Computed values

| compound | symmetry | case | theory | remark | result |
|---|---|---|---|---|---|
| MnTiO$_{4}$(001) slab | P2/c | d$_{slab}$ = 7.3 Å | r2SCAN+rVV10 | not the ground state | magnetic moment per atom 0.50 μB per atom |
| AlPtFeHf | F-43m | neutral hafnium-on-aluminum antisite defect (Hf$_\text{Al}$), supercell size: 32 atoms | r2SCAN+rVV10 | - | density of states N(E) averaged over approximately E$_{F}$ ± 0.4 eV 0.428 states/eV per atom; spin polarization near E$_{F}$ 27.25 %; total magnetization of the cell 9 Bohr magnetons; maximum local spin moment 1.566 Bohr magnetons |
| Mg$_{2}$KCsSb$_{2}$ | P4mm | neutral cesium-on-potassium antisite defect (Cs$_\text{K}$), 24-atom host supercell, chemical potentials taken from the elemental phases | hybrid DFT (HSE06) | doubtful: it includes the strain energy of another functional's geometry | energy of formation -0.02 eV |
| MnNa$_{2}$TeO$_{6}$ | R3 | oxygen-site nitrogen (N$_\text{O}$) (3-fold site), 1 in every 24 substituted | r2SCAN+rVV10 | doubtful: it includes the strain energy of another functional's geometry | substitutional energy 4.37 eV |
| InIrY$_{2}$(110) slab | P4/mmm | d$_{slab}$ = 9.7 Å | DFT (r2SCAN) | - | surface energy 1.07 J m-2 |
| CoIr$_{5}$(10-10) slab | P-62m | d$_{slab}$ = 4.0 Å | DFT (PBEsol) | not the ground state; doubtful | magnetic moment per atom 0.53 μB per atom |
| VK$_{2}$Cl$_{3}$F | Immm | - | LDA+U | not the ground state | directional harmonic mean hole mass ⟨1/m$_{h}$*⟩⁻¹ 2.452 mₑ; maximum local spin moment 2.788 Bohr magnetons |
| ordered SnTe$_{0.5}$Se$_{0.5}$ | P4/mmm | - | DFT (LDA) | doubtful: the cell and its end members may not have kept one structure | enthalpy of mixing ΔH$_{mix}$ from the Fm-3m end members SnTe and SnSe 30.25 meV atom⁻¹ |
| ZnPtSr | - | slab model of the (10-10) surface, ca. 12 Å thick, in the ordered crystal's own setting, outermost Sr sites occupied by La | hybrid DFT (HSE06) | doubtful | density of states N(E) averaged over approximately E$_{F}$ ± 0.2 eV 0.377 states/eV per atom |
| NiCo$_{2}$(001) slab | I4$_{1}$/amd | d$_{slab}$ = 15.5 Å | hybrid DFT (HSE06) | doubtful: it includes the strain energy of another functional's geometry | surface energy 1.27 J m-2 |
| PbRu2O6 | P-31m | neutral O vacancy, 27-atom cell, from the pure elements | OFR2 | doubtful: it includes the strain energy of another functional's geometry | energy of formation 2.99 eV |
| MgLa2Pd3As4 | P-4m2 | Ca substituting for Mg, 1 in 4 | hybrid DFT (HSE06) | - | density of states N(E) averaged over approximately E$_{F}$ ± 0.4 eV 0.263 states/eV per atom |